Calculated properties

When orthorhombic V4WAl in Cmmm, no. 65 is calculated with DFT-r2SCAN (remark: metallic, and in good metals electrons carry most of the heat), the Pugh ratio (K/G) is 2.21, the v_l is 5.90 km/s, the v_t is 3.14 km/s, the mean acoustic wave velocity is 3.50 km/s, the Debye characteristic temperature is 432 K and the κ_L,min is 1.2 W/m·K.
When tetragonal RaHI in P4/nmm, no. 129 is calculated with r2SCAN+rVV10, the electron density-of-states effective mass is 0.48 mₑ, the N_c at 300 K is 8.3e+18 cm^-3, the energy separation to the next conduction band is 0.91 eV, the m_h* is 0.86 mₑ, the hole DOS effective mass is 0.89 mₑ and the effective density of states for holes at T = 300 K is 2.1e+19 cm^-3.
We ran DFT-r2SCAN on trigonal CrFe2 in P-3m1, no. 164 and found that its ρλ product along the least favorable axis is 8.79 ×10⁻¹⁶ Ω m² and its spin polarization P of the electric current is 5 %.
When orthorhombic TeSe in Cmcm, no. 63 is calculated with r2SCAN+rVV10, the reflectivity at 450 nm is 92 %, the reflectivity at 550 nm is 93 %, the reflectivity at 633 nm is 93 % and the reflectivity at 650 nm is 93 %.
We ran r2SCAN shifted to the HSE06 gap on Ca2LaVN4 in Pmn21 and found that its refractive index at 589 nm for light polarized along a is 2.66, its refractive index along the b axis at 589 nm is 2.57 and its index of refraction along c at a wavelength of 589 nm is 2.53.
We ran DFT-r2SCAN on tetragonal BaMgIrZn2 in P4/mmm, no. 123 and found that its Fermi-level density of states g(E_F) in the presence of SOC is 0.51 per eV per atom.
When monoclinic CsNiPdF6 in C2, no. 5 is calculated with r2SCAN+U, the electron effective mass at 17° from [101] is 20 mₑ and the m_e* along b is 25 mₑ.
We ran DFT-r2SCAN on tetragonal Sr2AgGa4Sn3 in P-4m2, no. 115 and found that its volume is 25.0 A^3/atom.
When C16H10BrNO3 in P-1 is calculated with r2SCAN+rVV10 shifted to the HSE06 gap, the long-wavelength limit of the optical refractive index n_∞ is 1.93, the high-frequency dielectric constant ε_∞ is 3.71, the index of refraction at 589 nm is 2.04, the long-wavelength birefringence is 0.625, the birefringence at 589 nm is 0.787 and the Abbe no. is 7.9.
When triclinic C9H7IN2O in P-1, no. 2 is calculated with r2SCAN + SOC, the energy separation of the spin-split valence bands is 0.00 meV, the valence-band linear Rashba/Dresselhaus spin-splitting coefficient is 0.00 eV Å, the conduction-band spin splitting is 0.00 meV and the spin-splitting coefficient α_CB is 0.00 eV Å.
When C2H7GdO8S in P-1 is calculated with DFT-HSE06, the calculated minimum vertical gap between the valence and conduction bands is 6.80 eV.
When orthorhombic Li3AgSe2 in Ibam, no. 72 is calculated with DFT-r2SCAN, the splitting of the top two valence bands is 0.18 eV.
We ran r2SCAN+rVV10 on monoclinic C14H8I2N4 in P2_1/c, no. 14 and found that its minimum C–H interatomic distance is 1.08 Å, its minimum C–N interatomic distance is 1.16 Å, its first-neighbor distance r(C–C) is 1.22 Å and its minimum C–I interatomic distance is 2.02 Å.
When monoclinic Sr3In2Al2 in C2/m, no. 12 is calculated with DFT-r2SCAN, the unscreened free-electron (Drude) plasma energy is 2.81 eV, the lowest unscreened intraband plasma energy over electric-field directions is 1.42 eV, the energy of the lowest plasmon mode is 10.47 eV, the −ε_1/ε_2 at 633 nm is 0.12, the solar absorptance at zero transmittance is 46 % and the fraction of daylight transmitted by a 10-nm-thick film is 31 %.
We ran r2SCAN+U+rVV10 on rhombohedral ordered Na0.5Li0.5MnBr3 in R3, no. 146 and found that its absolute value of eQV_zz/h at the lithium nucleus is 0.0098 MHz and its position of the highest-frequency peak in the lithium NQR spectrum is 0.0049 MHz.
When monoclinic Ag3UI2F6 in C2/m, no. 12 is calculated with r2SCAN+U, the volume is 22.3 A^3/atom.